First-principles data

gaseous CoS2, name: cobalt disulfide by G0W0@ωB97X-D3(BJ)//ωB97X-D3(BJ) (remark: not checked against measurements; a ground state's spin is unsure) => vertical ionization energy from occupied level 19 (counted from the HOMO, degenerate levels as one) 21.7 eV, vertical ionization energy from occupied level 20 (counted from the HOMO, degenerate levels as one) 22.1 eV
gaseous La(NH2)(OiPr)2, name: amidodiisopropoxolanthanum by G0W0@ωB97X-D3(BJ)//ωB97X-D3(BJ) (remark: not checked against measurements) => vertical ionization energy from occupied level 19 (counted from the HOMO, degenerate levels as one) 25.1 eV, vertical ionization energy from occupied level 20 (counted from the HOMO, degenerate levels as one) 25.1 eV, vertical ionization energy from occupied level 21 (counted from the HOMO, degenerate levels as one) 25.7 eV, vertical ionization energy from occupied level 22 (counted from the HOMO, degenerate levels as one) 29.4 eV
gaseous RuCp(CO)2, name: dicarbonyl(cyclopentadienyl)ruthenium by G0W0@ωB97X-D3(BJ)//ωB97X-D3(BJ) (remark: not checked against measurements) => vertical ionization energy from occupied level 19 (counted from the HOMO, degenerate levels as one) 18.4 eV, vertical ionization energy from occupied level 20 (counted from the HOMO, degenerate levels as one) 18.5 eV, vertical ionization energy from occupied level 21 (counted from the HOMO, degenerate levels as one) 18.5 eV, vertical ionization energy from occupied level 22 (counted from the HOMO, degenerate levels as one) 23.1 eV, vertical ionization energy from occupied level 23 (counted from the HOMO, degenerate levels as one) 27.4 eV, vertical ionization energy from occupied level 24 (counted from the HOMO, degenerate levels as one) 34.0 eV
gaseous Ni(vtms)(CO)3, name: tricarbonyl(vinyltrimethylsilane)nickel by G0W0@ωB97X-D3(BJ)//ωB97X-D3(BJ) (remark: not checked against measurements) => vertical ionization energy from occupied level 19 (counted from the HOMO, degenerate levels as one) 19.1 eV, vertical ionization energy from occupied level 20 (counted from the HOMO, degenerate levels as one) 19.3 eV, vertical ionization energy from occupied level 21 (counted from the HOMO, degenerate levels as one) 22.1 eV, vertical ionization energy from occupied level 22 (counted from the HOMO, degenerate levels as one) 23.0 eV, vertical ionization energy from occupied level 23 (counted from the HOMO, degenerate levels as one) 24.3 eV, vertical ionization energy from occupied level 24 (counted from the HOMO, degenerate levels as one) 34.8 eV